DFT results

Within r2SCAN with a full core hole, an O atom (neighbours Zn at 2.05 Å (which has 4 O), In at 2.08 Å (5 O), In at 2.13 Å (5 O), Zn at 2.21 Å (4 O); 2.48 Å from the defect) at an O vacancy (charge +2; the missing O was bonded to 2 In and 1 Zn; nearest metals Zn at 2.2 Å, In at 2.3 Å, In at 2.4 Å, Zn at 2.7 Å and In at 3.0 Å) in amorphous oxide with a metal composition of In:Ga:Zn = 3:1:2 (remark: such values missed their lab check; a learned potential made the glass; includes a lasting rearrangement of the glass) is found to have an O K-edge absorption onset shift relative to the same atom without the defect of -0.08 eV and a shift in the center of gravity of the O K-edge absorption relative to the same atom without the defect of -0.12 eV.

Within r2SCAN on r2SCAN+rVV10 geometries, a surface O atom (bonded to H and 2 La, and to Hf of the adsorbate; donating an H bond to O; 0.1 Å above the adsorbate-free surface's top heavy atom) beside the adsorbed product of the step O-H* + Hf(NEtMe)4 → O-Hf(NEtMe)3* + HNEtMe on hydroxylated hexagonal La₂O₃(0001) (10.0 OH/nm²) (surface coverage 0.83 nm⁻²) (remark: one of several forms of this termination; the surface is metastable, as it has a lower form; the product may have lower forms) is found to have a Q_Bader of O (ground state) of -1.34 e.

C on Si's site next to Ti on Si's site in beta-Si3N4 (P63/m) (in its lowest form at each charge) was studied in DD-r2SCAN (remark: not checked against measurements), where its lowest eigenvalue of the elastic dipole tensor in charge state 0 (positive for lattice expansion) equals -14.2 eV, its median of the three elastic dipole tensor eigenvalues for the defect with charge 0 (positive when the crystal tends to expand) equals -5.4 eV and its largest eigenvalue of the defect force-dipole tensor at charge 0 (positive when the defect expands the lattice) equals -2.5 eV.

the reaction cyclo[CH2CH2CH2CH2CH2CH2]* → cyclo[CH2CH2CH2CH2CH2CH]* + H* on Mo/Si-terminated tetragonal MoSi2(110) was studied in optB88-vdW//rev-vdW-DF2 (remark: the same calculation in rev-vdW-DF2 missed its lab check), where its barrier height from the adsorbed reactant to the transition state equals 1.13 eV and its transition-state energy relative to the gas-phase reactant equals 0.38 eV.